First-principles data

formula & space group & case & functional & remark & highest phonon wavenumber at q = 0 (without LO–TO splitting) [1/cm] \\
\hline
BaPb3O4 & I4mm & on the lattice of SrPb3O4 & r2SCAN & without LO-TO splitting & 476 \\
monoclinic Mg$_{3}$Zn$_{2}$STe$_{4}$ & Cm, monoclinic & at the lattice parameters of Cd$_{3}$Zn$_{2}$STe$_{4}$ & r2SCAN & without LO-TO splitting & 305 \\
Mg4ZnCdAs4 & Cm & - & PET-OMat-S (machine-learned potential) & without LO-TO splitting & 266 \\
trigonal Sc$_{2}$CH$_{2}$ & P$\bar{3}$m1, trigonal & +0.5% isotropic strain within the (0001) plane & HSE06 & without LO-TO splitting & 1178 \\